When a single Ru adatom on Cu(111) with Mn in a quarter of its top layer is calculated with transition-state theory on r2SCAN+rVV10 with PBEsol's prefactor (remark: not checked against measurements; functionals disagree on its spin; the added element's arrangement is assumed; the prefactor is assumed, and may be tenfold off), the Γ_ex per path for adatom exchange with a surface atom at 25 °C is 0.32 s⁻¹, the Γ_ex per path for adatom exchange with a surface atom at 100 °C is 120 s⁻¹, the Γ_ex per path for adatom exchange with a surface atom at 250 °C is 99000 s⁻¹ and the Γ_ex per path for adatom exchange with a surface atom at 400 °C is 4.1e+06 s⁻¹.

When a single Ru adatom on a 1-ML pseudomorphic Mo overlayer on Ta(110) is calculated with transition-state theory on PBEsol with r2SCAN+rVV10's prefactor (remark: not checked against measurements; the added element's arrangement is assumed; the prefactor is assumed, and may be tenfold off), the Γ_ex per path for adatom exchange with a surface atom at 25 °C is 8.3e-07 s⁻¹, the Γ_ex per path for adatom exchange with a surface atom at 100 °C is 0.0043 s⁻¹, the Γ_ex per path for adatom exchange with a surface atom at 250 °C is 74 s⁻¹ and the Γ_ex per path for adatom exchange with a surface atom at 400 °C is 17000 s⁻¹.

When one W ad-atom on W(110) covered by 1.0 ML of pseudomorphic Pt is calculated with transition-state theory on r2SCAN+rVV10 (remark: not checked against measurements; the added element's arrangement is assumed; the prefactor is assumed, and may be tenfold off), the Γ_ex per path for adatom exchange with a surface atom at 25 °C is 280 s⁻¹, the Γ_ex per path for adatom exchange with a surface atom at 100 °C is 30000 s⁻¹, the Γ_ex per path for adatom exchange with a surface atom at 250 °C is 5.9e+06 s⁻¹ and the Γ_ex per path for adatom exchange with a surface atom at 400 °C is 1.1e+08 s⁻¹.

When a lone Ru adatom on the Co-alloyed Mo(110) surface, with Co in 25% of top-layer sites is calculated with transition-state theory on r2SCAN+rVV10 with PBEsol's prefactor (remark: not checked against measurements; the added element's arrangement is assumed; the prefactor is assumed, and may be tenfold off), the Γ_ex per path for adatom exchange with a surface atom at 25 °C is 1.6e-11 s⁻¹, the Γ_ex per path for adatom exchange with a surface atom at 100 °C is 7.1e-07 s⁻¹, the Γ_ex per path for adatom exchange with a surface atom at 250 °C is 0.14 s⁻¹ and the Γ_ex per path for adatom exchange with a surface atom at 400 °C is 130 s⁻¹.

We ran transition-state theory on PBEsol on a tungsten adatom on aluminum (111) (remark: the same calculation in r2SCAN+rVV10 missed its lab check on barriers; functionals disagree on its spin; the prefactor is assumed, and may be tenfold off) and found that its Γ_ex per path for adatom exchange with a surface atom at 25 °C is 7.3e+10 s⁻¹ and its Γ_ex per path for adatom exchange with a surface atom at 100 °C is 2.2e+11 s⁻¹.

When a lone Ru adatom on the Zn-alloyed Co(0001) surface, with Zn in 25% of top-layer sites is calculated with transition-state theory on r2SCAN+rVV10 with RPBE's prefactor (remark: not checked against measurements; the added element's arrangement is assumed; the prefactor is assumed, and may be tenfold off), the Γ_ex per path for adatom exchange with a surface atom at 25 °C is 5.8e-13 s⁻¹, the Γ_ex per path for adatom exchange with a surface atom at 100 °C is 4.9e-08 s⁻¹, the Γ_ex per path for adatom exchange with a surface atom at 250 °C is 0.020 s⁻¹ and the Γ_ex per path for adatom exchange with a surface atom at 400 °C is 27 s⁻¹.

When a platinum adatom on rhodium (100) is calculated with transition-state theory on PBEsol with r2SCAN+rVV10's prefactor (remark: the same calculation in r2SCAN+rVV10 missed its lab check on barriers; the prefactor is assumed, and may be tenfold off), the Γ_ex per path for adatom exchange with a surface atom at 25 °C is 5.6e-10 s⁻¹, the Γ_ex per path for adatom exchange with a surface atom at 100 °C is 1.2e-05 s⁻¹, the Γ_ex per path for adatom exchange with a surface atom at 250 °C is 1.1 s⁻¹ and the Γ_ex per path for adatom exchange with a surface atom at 400 °C is 580 s⁻¹.

We ran transition-state theory on RPBE with r2SCAN+rVV10's prefactor on a ruthenium adatom on gold (100) (remark: the same calculation in r2SCAN+rVV10 missed its lab check on barriers; the adatom is metastable, as it's lower once it enters or rearranges the surface; the prefactor is assumed, and may be tenfold off; only a scale, as the barrier is under 3 kT) and found that its Γ_ex per path for adatom exchange with a surface atom at 400 °C is 2.9e+11 s⁻¹.

We ran transition-state theory on RPBE with r2SCAN+rVV10's prefactor on a single Mo adatom on a 1-ML pseudomorphic Au overlayer on Ru(0001) (remark: not checked against measurements; the added element's arrangement is assumed; the prefactor is assumed, and may be tenfold off) and found that its Γ_ex per path for adatom exchange with a surface atom at 25 °C is 510000 s⁻¹, its Γ_ex per path for adatom exchange with a surface atom at 100 °C is 9.8e+06 s⁻¹, its Γ_ex per path for adatom exchange with a surface atom at 250 °C is 2.8e+08 s⁻¹ and its Γ_ex per path for adatom exchange with a surface atom at 400 °C is 1.8e+09 s⁻¹.

We ran transition-state theory on RPBE with r2SCAN+rVV10's prefactor on an individual molybdenum adatom on a two-monolayer pseudomorphic copper film on Ir(111) (remark: not checked against measurements; the adatom is metastable, as it's lower once it enters or rearranges the surface; functionals disagree on its spin; the added element's arrangement is assumed; the prefactor is assumed, and may be tenfold off) and found that its Γ_ex per path for adatom exchange with a surface atom at 25 °C is 770000 s⁻¹, its Γ_ex per path for adatom exchange with a surface atom at 100 °C is 1.7e+07 s⁻¹, its Γ_ex per path for adatom exchange with a surface atom at 250 °C is 5.8e+08 s⁻¹ and its Γ_ex per path for adatom exchange with a surface atom at 400 °C is 4.1e+09 s⁻¹.